Q: What does r²SCAN+rVV10 give for tetragonal Sc₃Hf₂N₅ [I4/mmm, tetragonal] (remark: 100% if the elements aren't told apart)?
A: The share of the equilibrium shape on its main form of face is 66 %.

Q: What does r²SCAN give for tetragonal ordered Sr₀.₅Ca₀.₅YCoRuSi₂ [P4mm, tetragonal]?
A: The energy of formation is -0.67 eV per atom.

Task: estimate the r²SCAN result for monoclinic Sr₁₂GeAs₃N₄ [P2₁/m, monoclinic].
Answer: bulk modulus 50 GPa

Task: estimate the HSE result for tungsten bronze BNN [P4bm, tetragonal].
Answer: net moment 0.00 μB per atom

Q: What does r²SCAN give for the (3 1 1̄) monoclinic Ti₆Ru₆OsAl surface [C2/m, monoclinic]?
A: The work function is 3.78 eV.

Q: What does r²SCAN+rVV10 give for the (0 1 0) orthorhombic Al₇As₃P₂S₃ surface [Pmc2₁, orthorhombic]?
A: The ionization potential is 6.10 eV.

Q: What does HSE give for rhombohedral NaInSeS [R3m, rhombohedral]?
A: The calculated least direct gap is 2.28 eV and the calculated band gap with spin-orbit coupling is 1.95 eV.

Task: estimate the r²SCAN result for Nd4Si2O7S3 [I41/amd].
Answer: volume 15.9 Å³ per atom

Q: What does the study of a defect (r²SCAN+rVV10, against HSE06's band edges) give for the point defect Hᵢ in rhombohedral BeGaAsTe [R3m, rhombohedral]?
A: The defect's formation energy in mid-gap, under the growth that favours it is 2.08 eV.

Q: What does r²SCAN give for monoclinic Mg₄In₃₄CrSnN₄₀ [Pm, monoclinic]?
A: The density is 6.40 g/cm³ and the cohesive energy is 3.75 eV/atom.

Task: estimate the revTPSS result for orthorhombic W₂NiRu [Pmmn, orthorhombic].
Answer: calculated band gap 0.00 eV

Experimentally, LiAlO2 (R-3m) has a density of 3.401 g/cm³ (α).
Task: estimate the r²SCAN result for alpha-LiAlO2 [R-3m].
Answer: density 3.42 g/cm³, energy above competing phases -83 meV/atom and cohesive energy 5.68 eV/atom

Q: What does HSE give for tetragonal gallium orthophosphate (GaPO₄) [I4̄, tetragonal]?
A: The complexity factor of the electrons in HSE06 is 1, the electron mass in HSE06, in the lightest direction is 0.53 mₑ, the electron mass in HSE06, in the heaviest direction is 0.57 mₑ, the assured complexity factor of the electrons in HSE06 is 1, the assured density-of-states mass of the electrons in HSE06 is 0.55 mₑ and the least vertical distance from the electrons' band to the next, near its edge, in HSE06, up to 5 eV is 3.74 eV.

Q: What does r²SCAN give for HoScRe3Os [R3m]?
A: The volume is 17.6 Å³ per atom.

Task: estimate the r²SCAN+U result for CrUO4 [Pbcn].
Answer: bulk modulus 194 GPa

Q: What does G0W0 from r²SCAN (with r²SCAN's spin-orbit coupling added) give for rhombohedral YGaSe₂ [R3̄m, rhombohedral]?
A: The calculated least direct gap by G0W0 with spin-orbit coupling is 2.74 eV and the calculated excess of the least direct gap over the band gap by G0W0 with spin-orbit coupling is 0.97 eV.

Task: estimate the r²SCAN result for In2Mo5O10 [C2/m] (no spin).
Answer: energy of formation -1.75 eV per atom

Task: estimate the r²SCAN+rVV10 result for monoclinic Cs₂HgSnS₄ [P2/c, monoclinic].
Answer: net moment 0.00 μB per atom

Task: estimate the r²SCAN result for cubic ordered Cs₀.₁₂₅K₀.₈₇₅ [Fm3̄m, cubic].
Answer: energy of formation 0.01 eV per atom

Q: What does r²SCAN give for Pb2ZrTiO6 [I4mm]?
A: The energy of formation is -2.61 eV per atom.

Task: estimate the r²SCAN result for the (1 0 0) tetragonal Y₂CO surface [I4₁/amd, tetragonal].
Answer: adsorption energy of whole NH3 in r2SCAN -0.75 eV

Q: What does r²SCAN+rVV10, without spin-orbit coupling, averaged at 300 K, over all directions give for orthorhombic silicon disulfide?
A: The mean hole mass is 1.81 mₑ.

Q: What does r²SCAN give for rhombohedral YCrF₆ [R3̄, rhombohedral] (remark: the magnetic order is undecided)?
A: The largest atomic moment is 2.40 μB, the magnetisation is 0.00 T and the lead of parallel spins over the best other order is 0.0 meV per magnetic atom.

Q: What does r²SCAN give for Ni8OSe15 [Cm]?
A: The energy of formation is -0.32 eV per atom.